initially bare Al(110), after adsorbing 4.4 H per nm², 0.90 nm² cell by r2SCAN+rVV10 (remark: a rebuilt layer, which a real surface needn't reach; from a provisional projection) => mean ICOHP of the intact back bonds to Al before the modification (surface Al bonded to 1 H of the added atoms) -2.21 eV, mean ICOHP of the intact back bonds to Al after the modification (surface Al bonded to 1 H of the added atoms) -2.01 eV